| Formula | Case | Functional | Remark | Result |
|---|---|---|---|---|
| In-Ga-O in the amorphous phase (In:Ga at. ratio 3:1) | O atom (bonded to 2 In and 1 Ga; 3.91 Å from the defect) at an O vacancy (charge 0; the missing O was bonded to 2 In and 1 Ga; nearest metals In at 1.6 Å, Ga at 1.6 Å, In at 2.3 Å, In at 3.2 Å and Ga at 3.5 Å) | DFT (r2SCAN) | not checked against measurements; a learned potential made the glass; with the core hole its sign may differ | initial-state O 1s binding-energy shift (relative to its element's mean in the defect-free film) 0.44 eV; initial-state O 1s binding-energy shift (relative to the same atom without the defect) 0.04 eV |
| amorphous In-Ga-Zn-O (In:Ga:Zn = 3:2:1) | O atom (bonded to 3 In; 3.18 Å from the defect) at an O vacancy (charge 0; the missing O was bonded to 2 In, 1 Ga and 1 Zn; nearest metals In at 1.7 Å, Ga at 1.8 Å, Zn at 2.2 Å, In at 2.4 Å and In at 3.4 Å) | DFT (r2SCAN) | not checked against measurements; a learned potential made the glass; with the core hole its sign may differ | initial-state O 1s binding-energy shift (relative to its element's mean in the defect-free film) 0.04 eV; initial-state O 1s binding-energy shift (relative to the same atom without the defect) 0.07 eV |
| amorphous In-Ga-Zn oxide (In:Ga:Zn = 4:1:1) | O atom (bonded to 3 In and 1 Zn; 2.83 Å from the defect) at an O vacancy (charge 0; the missing O was bonded to 2 In, 1 Ga and 1 Zn; nearest metals Zn at 1.7 Å, Ga at 1.7 Å, In at 2.4 Å, In at 2.4 Å and Ga at 3.3 Å) | DFT (r2SCAN) | not checked against measurements; a learned potential made the glass; with the core hole its sign may differ | initial-state O 1s binding-energy shift (relative to its element's mean in the defect-free film) -0.14 eV; initial-state O 1s binding-energy shift (relative to the same atom without the defect) 0.04 eV |
| amorphous In-Ga oxide (In:Ga = 1:5) | O atom (bonded to 1 In and 2 Ga; 2.66 Å from the defect) at an O vacancy with one H 4.1 Å away (charge +1; as H on metal; the missing O was bonded to 3 Ga; the metals nearest to the vacant site are Ga at 2.2 Å, Ga at 2.6 Å, Ga at 2.9 Å, Ga at 3.1 Å and Ga at 3.1 Å) | DFT (r2SCAN) | not checked against measurements; a learned potential made the glass; without the cell's charged background, about 0.2 eV higher per unit of positive charge; with the core hole its sign may differ | initial-state O 1s binding-energy shift (relative to its element's mean in the defect-free film) 0.15 eV; initial-state O 1s binding-energy shift (relative to the same atom without the defect) -0.02 eV |
| Ga-Zn-O in the amorphous phase (Ga:Zn at. ratio 5:1) | O atom (bonded to 2 Ga and 2 Zn; 2.85 Å from the defect) at an O vacancy holding one H (charge -1; as H on metal; the missing O was bonded to 3 Ga; nearest metals Ga at 1.6 Å, Ga at 2.1 Å, Ga at 2.2 Å, Zn at 3.2 Å and Ga at 3.6 Å) | DFT (r2SCAN) | not checked against measurements; a learned potential made the glass; metals trap two of the electrons; without the cell's charged background, about 0.2 eV higher per unit of positive charge; with the core hole its sign may differ | initial-state O 1s binding-energy shift (relative to its element's mean in the defect-free film) 0.01 eV; initial-state O 1s binding-energy shift (relative to the same atom without the defect) -0.10 eV |
| In-Zn-O in the amorphous phase (In:Zn at. ratio 5:1) | O atom (bonded to 3 In; 3.62 Å from the defect) at an O vacancy (charge 0; the missing O was bonded to 4 In; nearest metals In at 1.9 Å, In at 2.3 Å, In at 2.5 Å, In at 2.7 Å and Zn at 3.1 Å) | DFT (r2SCAN) | not checked against measurements; a learned potential made the glass; it may ionize in a larger cell; with the core hole its sign may differ | initial-state O 1s binding-energy shift (relative to its element's mean in the defect-free film) -0.23 eV; initial-state O 1s binding-energy shift (relative to the same atom without the defect) -0.20 eV |
| amorphous In-Ga-Zn oxide (In:Ga:Zn = 1:4:1) | O atom (bonded to 3 Ga; 2.34 Å from the defect) at interstitial H (charge -1; as H on metal; nearest metals Ga at 1.6 Å, Zn at 2.4 Å, Ga at 2.8 Å, Zn at 2.9 Å and Ga at 3.0 Å) | DFT (r2SCAN) | not checked against measurements; a learned potential made the glass; usually not the lowest form at this charge; without the cell's charged background, about 0.2 eV higher per unit of positive charge; with the core hole its sign may differ | initial-state O 1s binding-energy shift (relative to its element's mean in the defect-free film) 0.01 eV; initial-state O 1s binding-energy shift (relative to the same atom without the defect) -0.24 eV |
| In-Ga-O in the amorphous phase (In:Ga at. ratio 1:1) | O atom (bonded to 2 In and 1 Ga; 2.88 Å from the defect) at an O vacancy (charge 0; the missing O was bonded to 1 In and 2 Ga; nearest metals Ga at 1.4 Å, In at 1.9 Å, Ga at 2.2 Å, In at 3.6 Å and Ga at 3.7 Å) | DFT (r2SCAN) | not checked against measurements; a learned potential made the glass; with the core hole its sign may differ | initial-state O 1s binding-energy shift (relative to its element's mean in the defect-free film) -0.40 eV; initial-state O 1s binding-energy shift (relative to the same atom without the defect) 0.08 eV |
| amorphous In-Zn oxide (In:Zn = 1:2) | O atom (neighbours Zn at 1.98 Å (which has 4 O), Zn at 2.05 Å (4 O), Zn at 2.09 Å (5 O), In at 2.33 Å (5 O)), defect-free, quenched sample 5 | DFT (r2SCAN) | not checked against measurements; a learned potential made the glass | initial-state O 1s binding-energy shift (relative to its element's mean in the defect-free film) -0.26 eV |
| amorphous In-Ga-Zn oxide (In:Ga:Zn = 2:3:1) | O atom (bonded to 1 In and 2 Ga; 2.59 Å from the defect) at an O vacancy holding two H (charge +2; as one H on metal and a hydroxyl; the missing O was bonded to 1 In and 2 Ga; nearest metals Ga at 1.8 Å, In at 2.2 Å, Ga at 2.5 Å, Ga at 3.4 Å and Ga at 3.8 Å) | DFT (r2SCAN) | not checked against measurements; a learned potential made the glass; without the cell's charged background, about 0.2 eV higher per unit of positive charge; with the core hole its sign may differ | initial-state O 1s binding-energy shift (relative to its element's mean in the defect-free film) -0.14 eV; initial-state O 1s binding-energy shift (relative to the same atom without the defect) 0.12 eV |
| Ga-Zn-O in the amorphous phase (Ga:Zn at. ratio 2:1) | O atom (bonded to 3 Ga and 1 Zn; to 2 Ga and 1 Zn without the defect; 2.39 Å from the defect) at an O vacancy holding two H (charge 0; as two H on metals; the missing O was bonded to 2 Ga and 2 Zn; nearest metals Zn at 1.7 Å, Ga at 2.0 Å, Ga at 2.2 Å, Zn at 2.4 Å and Zn at 3.5 Å) | DFT (r2SCAN) | not checked against measurements; a learned potential made the glass; with the core hole its sign may differ | initial-state O 1s binding-energy shift (relative to its element's mean in the defect-free film) 0.33 eV; initial-state O 1s binding-energy shift (relative to the same atom without the defect) 0.07 eV |
| Ga-Zn-O in the amorphous phase (Ga:Zn at. ratio 1:1) | O atom (bonded to 2 Ga and 2 Zn; to 2 Ga and 1 Zn without the defect; 2.78 Å from the defect) at interstitial H (charge -1; as H on metal; nearest metals Zn at 1.7 Å, Zn at 1.8 Å, Ga at 3.0 Å, Ga at 3.1 Å and Ga at 3.1 Å) | DFT (r2SCAN) | not checked against measurements; a learned potential made the glass; usually not the lowest form at this charge; without the cell's charged background, about 0.2 eV higher per unit of positive charge; with the core hole its sign may differ | initial-state O 1s binding-energy shift (relative to its element's mean in the defect-free film) -0.53 eV; initial-state O 1s binding-energy shift (relative to the same atom without the defect) -0.46 eV |
| amorphous In-Ga oxide (In:Ga = 1:2) | O atom (bonded to 4 In; 3.49 Å from the defect) at an O vacancy (charge +2; the missing O was bonded to 2 In and 1 Ga; nearest metals Ga at 2.2 Å, In at 2.5 Å, Ga at 2.5 Å, In at 2.9 Å and In at 3.5 Å) | DFT (r2SCAN) | not checked against measurements; a learned potential made the glass; without the cell's charged background, about 0.2 eV higher per unit of positive charge; with the core hole its sign may differ | initial-state O 1s binding-energy shift (relative to its element's mean in the defect-free film) 0.11 eV; initial-state O 1s binding-energy shift (relative to the same atom without the defect) 0.18 eV |
| amorphous In-Zn oxide (In:Zn = 1:5) | O atom (bonded to 4 Zn; 2.47 Å from the defect) at an O vacancy with one H 2.2 Å away (charge -1; as H on metal; the missing O was bonded to 4 Zn; the metals nearest to the vacant site are Zn at 1.6 Å, Zn at 1.6 Å, Zn at 1.9 Å, Zn at 2.3 Å and Zn at 3.4 Å) | DFT (r2SCAN) | not checked against measurements; a learned potential made the glass; it may ionize in a larger cell; metals trap two of the electrons, and in HSE06 such forms are almost never as stable as charge +1; without the cell's charged background, about 0.2 eV higher per unit of positive charge; with the core hole its sign may differ | initial-state O 1s binding-energy shift (relative to its element's mean in the defect-free film) -0.06 eV; initial-state O 1s binding-energy shift (relative to the same atom without the defect) -0.19 eV |
| amorphous InGaZnO4 quenched at 270 K/ps | O atom (bonded to 3 Ga; 2.89 Å from the defect) at an O vacancy with one H 3.6 Å away (charge -1; as H on metal; the missing O was bonded to 2 In and 1 Ga; the metals nearest to the vacant site are Zn at 1.5 Å, In at 1.9 Å, Zn at 2.1 Å, Zn at 2.6 Å and Ga at 3.0 Å) | DFT (r2SCAN) | not checked against measurements; a learned potential made the glass; metals trap two of the electrons, and in HSE06 such forms are almost never as stable as charge +1; includes a lasting rearrangement of the glass; without the cell's charged background, about 0.2 eV higher per unit of positive charge; with the core hole its sign may differ | initial-state O 1s binding-energy shift (relative to its element's mean in the defect-free film) 0.25 eV; initial-state O 1s binding-energy shift (relative to the same atom without the defect) 0.15 eV |
| Ga2O3 in the amorphous phase | O atom (bonded to 3 Ga; 3.61 Å from the defect) (the lower in shift of 2 such) at interstitial H (charge -1; as a hydroxyl; nearest metals Ga at 2.4 Å, Ga at 2.6 Å, Ga at 3.0 Å, Ga at 3.4 Å and Ga at 3.4 Å) | DFT (r2SCAN) | not checked against measurements; a learned potential made the glass; metals trap two of the electrons; includes a lasting rearrangement of the glass; without the cell's charged background, about 0.2 eV higher per unit of positive charge; with the core hole its sign may differ | initial-state O 1s binding-energy shift (relative to its element's mean in the defect-free film) -0.26 eV; initial-state O 1s binding-energy shift (relative to the same atom without the defect) -0.25 eV |
| amorphous In-Ga-Zn-O (In:Ga:Zn = 2:1:3) | O atom (bonded to 2 In and 1 Ga; 3.76 Å from the defect) at interstitial H (charge +1; as a hydroxyl; nearest metals Ga at 2.4 Å, Zn at 2.6 Å, Zn at 2.7 Å, In at 2.7 Å and Ga at 3.0 Å) | DFT (r2SCAN) | not checked against measurements; a learned potential made the glass; without the cell's charged background, about 0.2 eV higher per unit of positive charge; with the core hole its sign may differ | initial-state O 1s binding-energy shift (relative to its element's mean in the defect-free film) -0.26 eV; initial-state O 1s binding-energy shift (relative to the same atom without the defect) 0.13 eV |
| amorphous In-Ga-Zn-O (In:Ga:Zn = 3:1:1) | O atom (bonded to 2 Ga and 1 Zn; 3.56 Å from the defect) at interstitial H (charge -1; as H on metal; nearest metals In at 1.8 Å, In at 1.9 Å, In at 3.1 Å, In at 3.3 Å and Ga at 3.4 Å) | DFT (r2SCAN) | not checked against measurements; a learned potential made the glass; usually not the lowest form at this charge; without the cell's charged background, about 0.2 eV higher per unit of positive charge; with the core hole its sign may differ | initial-state O 1s binding-energy shift (relative to its element's mean in the defect-free film) 0.28 eV; initial-state O 1s binding-energy shift (relative to the same atom without the defect) -0.02 eV |